crystal; case; theory; clamped-ion piezoelectric stress constant e33 [C/m2]; internal-strain term of e33 [C/m2]; clamped-ion elastic stiffness C33 [GPa]
wurtzite-structure ZnO with 4.17% cation-site occupancy by zirconium and 4.17% charge-compensating metal-site vacancies; σ = 0, monodomain, single SQS configuration, Zn44Zr2O48; r²SCAN+rVV10; -0.60; 1.87; 305
HfO2:(Sc,P) in the polar Pca2₁ phase, on 3.12% and 3.12% of cation sites respectively; at zero stress, single quasirandom Hf30ScPO64 supercell without domain walls, tensor axes: 1 long axis, 3 along P (P = 0 in fluorite); r²SCAN+rVV10; 0.57; -1.82; 449
polar orthorhombic (Pca21) Hf0.5Zr0.5O2 with Ba on 3.12% of the cation sites and W on 3.12% of the cation sites; stress-free, one quasi-random Hf15Zr15BaWO64 cell, single domain, axis 1 the long one and 3 along the polarization as counted from fluorite; r²SCAN+rVV10; 0.63; -2.49; 430